Simulation summary

ωB97M-V/SMD//B3LYP-D4 gives the wet chemical oxidation of the Ge-Si bond in SiGe (cluster model Ge(SiH3)(OH)2-SiH3) by HO2⁻ in water (1 further explicit water, etchant at 1 mol/L, multistep oxidation) (remark: this method missed its lab check; with so few waters the separated reactants lie too high, so the etchant seems too reactive; ωB97M-V's barriers for Ge and SiGe are far above those from measured etch rates) a Gibbs energy barrier at 25 °C (largest rise from the reactants or any minimum reached first) of 38.1 kJ/mol and a log10 of the Eyring rate per bond in s⁻¹ (25 °C, 1 mol/L of etchant) of 6.1.

DFT-r2SCAN predicts that an O atom (bonded to 1 In, 1 Ga and 1 Zn; to 1 In and 2 Ga without the defect; 3.98 Å from the defect) at an O vacancy (charge +2; the missing O was bonded to 1 Ga and 2 Zn; nearest metals Zn at 2.2 Å, Ga at 2.5 Å, Zn at 2.8 Å, Ga at 3.1 Å and Ga at 3.5 Å) in a-InGaZnO4 (remark: not checked against measurements; a learned potential made the glass; without the cell's charged background, about 0.2 eV higher per unit of positive charge; with the core hole its sign may differ) has an initial-state O 1s binding-energy shift (relative to its element's mean in the defect-free film) of -0.16 eV and an initial-state O 1s binding-energy shift (relative to the same atom without the defect) of 0.00 eV.

rev-vdW-DF2 predicts that the reaction Al(N(CH3)2)Cl* → Al(N(CH3)2)* + Cl* on Al-terminated RuAl(100) has a Al-Cl distance in the transition state (breaking bond) of 3.48 Å, a magnitude of the transition state's imaginary frequency (rigid slab) of 45 cm-1, a net Bader charge on the adsorbate in the transition state of -1.16 e and a zero-point correction to the forward barrier of -0.03 eV.

PBEsol on r2SCAN+rVV10 geometries predicts that an unsupported (001) nanosheet of 6 cation layers taken from the θ polymorph of Al2O3 (C2/m) (indexed on a 11.8 × 2.9 × 5.6 Å cell, 2×1 cell, with 1 × (O replaced by 2 F) on each face per 34 Å² cell) (remark: not checked against measurements) has a surface energy (mean of both faces, relative to the crystal and free HF and H2O at 0 K) of 0.80 J/m2, an energy relative to the bulk α (corundum, R-3c) phase and free HF and H2O at 0 K of 236.9 meV per cation, an energy of the crystal that it was cut from relative to the bulk α (corundum, R-3c) phase of 94.7 meV per cation, an energy change from the bare film (per O replaced by 2 F, taking up HF and giving off H2O, negative if favorable) of -3.311 eV and a magnitude of the difference between its faces' vacuum levels of 0.00 eV.

transition-state theory on rev-vdW-DF2//r2SCAN+rVV10 predicts that the reaction MoCl5 → MoCl4* + Cl* at a full inhibitor layer of (dimethylamino)trimethylsilane (bound by SiMe3(NMe2) + H* → SiC3H9* + C2H7N; 3.9 per nm²), less one molecule per cell, on amorphous Ta2O5 surface bearing 4.7 OH groups per nm² (1.27 nm² slab cell, gas phase at 10 Pa) (remark: not checked against measurements; a higher saddle may lie on the way; a product has no bond to the surface, and might desorb; an unconfirmed saddle; one patch of a glass that a learned potential made; the slab has a lower form; with estimated vibrations) has a log10 of the reverse rate constant in s⁻¹ (400 °C) of 3.0.

PBEsol on HSE06 geometries gives Zn on Si's site in diamond cubic Si [Fd-3m] (charge -1, spin 1/2, about Cs symmetry, nucleus: Si with 4 Si at 2.36 to 2.37 Å, 3.81 Å from the atom with the most spin, mean of 2 alike) a net spin on the atom (in its Voronoi cell) of 0.029 electrons.

r2SCAN-D4//ωB97X-D3(BJ) predicts that the gas-phase dissociative ionization e⁻ + GaMe(dmae) → Ga(dmae) + CH3⁺ + 2 e⁻ (dmae: 2-dimethylaminoethoxo) (remark: not checked against measurements) has a thermochemical threshold energy at 0 K of 11.22 eV.

CCSD(T)//ωB97X-D3(BJ) predicts that the gas-phase dissociative electron attachment e⁻ + GeMe(SiH3) → GeMe⁻ + SiH3 (remark: not checked against measurements) has a thermochemical threshold energy at 0 K of 1.57 eV.

transition-state theory on optB88-vdW//r2SCAN+rVV10 gives the reaction Mo(PhEt)2 → C16H19Mo* + H* (by C-H scission; Mo(PhEt)2 = bis(ethylbenzene)molybdenum) at a full inhibitor layer of butanethiol (bound by BuSH → C4H9S* + ½ H2; 5.9 per nm²), less one molecule per cell, on Mo (110), bare (1.54 nm² slab cell, gas phase at 10 Pa) (remark: not checked against measurements; a structure isn't fully relaxed; an unconfirmed saddle; with estimated vibrations) a log10 of the reaction probability per collision (250 °C) of -14.2.

r2SCAN on r2SCAN+rVV10 geometries gives a C atom (in C6H19N2Si, which has no bond to the surface; bonded to 3 H and N; C-N 1.49 Å; one of 3 alike) of reacted SiMe2(NMe2)2 (turned into C6H19N2Si (with H from the slab, with no bond to the surface)) on OH-terminated anatase TiO2(001) (4.7 terminal OH nm⁻²) (adsorbed at a surface density of 0.78 × 10¹⁴ per cm²) (remark: the real surface's full reconstruction is left out; other products may be lower) a Bader charge of C (ground state) of 0.24 e, a Bader charge of C (with the core hole, counting its charge) of -0.80 e, an adsorbate's gain of Bader electrons with the core hole (which overstates the charge transfer) of 0.07 and a range of the initial-state C 1s shifts over the like atoms (highest less lowest) of 0.39 eV.

ωB97X-D3(BJ) gives the gas-phase abstraction Pt(MeCp)(CH3)3 + NH2 → Pt(MeCp)(CH2)(CH3)2 + NH3 a Hirshfeld charge on the Pt in the first product of 0.49 e, a N-H distance (new bond in the second product) of 1.01 Å, a N-H Mayer bond order (new bond in the second product) of 1.00 and a Hirshfeld charge on the N in the second product of -0.33 e.

ωB97M-V/SMD//B3LYP-D4 with no outer waters predicts that [Hf(OH)5(H2O)]⁻(aq) (six-coordinate octahedral, total spin 0) has a lowest Wiberg bond order from Hf to hydroxide of 0.64, a highest Wiberg bond order from Hf to hydroxide of 0.77 and a Wiberg bond order from Hf to water of 0.25.

ωB97M-V/SMD//B3LYP-D4 with no outer waters predicts that [Mg(H2O)6]²⁺ + NH2OH ⇌ [Mg(NH2OH)(H2O)5]²⁺ + H2O in water (ligand, in any protonation state: hydroxylamine) (remark: this method missed its lab check; the method's mean absolute error on like measurements is 8.1 log units) has a log10 of the binding constant at 25 °C of -1.3 and a standard Gibbs energy of reaction at 25 °C of 7.6 kJ/mol.

transition-state theory on r2SCAN+rVV10 predicts that the reaction [C2H3O2]* + Hf(NMe2)4 → NMe2* + [C2H3O2]Hf(NMe2)3* (Hf(NMe2)4 = tetrakis(dimethylamido)hafnium) at a full inhibitor layer of acetic acid (bound by AcOH + OH* → C2H3O2* + H2O; 4.1 per nm²) on amorphous MoO3 surface bearing 4.1 OH groups per square nanometer, a model of the native oxide on Mo metal (1.46 nm² slab cell, gas phase at 10 Pa) (remark: not checked against measurements; a lower path may exist; from a constrained structure, not a true saddle; includes a rearrangement of the surface; one patch of a glass that a learned potential made; the reference layer relaxed to a lower form; with estimated vibrations) has a Arrhenius activation energy of the reaction from the adsorbed state (250 °C) of 0.43 eV, a log10 of the prefactor of the reaction from the adsorbed state in s⁻¹ (250 °C) of 12.6 and a log10 of the rate constant of the reaction from the adsorbed state in s⁻¹ (250 °C) of 8.5.

RPBE on rescaled r2SCAN geometries predicts that an isolated [0001] wire in vacuum, 1 nm in diameter, of osmium [P63/mmc] (24 atoms per period) (remark: functionals differ widely on its moments) has a largest atomic magnetic moment of 0.00 μB.

RPBE on r2SCAN geometries gives cobalt impurity atoms dissolved in titanium(III) nitride [Fm-3m] (chemical potentials bounded by the elemental phases or spontaneous vacancy formation, competing compounds not considered) (remark: not checked against measurements) an equilibrium activation energy of diffusion as an interstitial, from its most stable site (Ti-rich) of 3.89 eV and an equilibrium activation energy of diffusion as an interstitial, from its most stable site (N-rich) of 5.65 eV.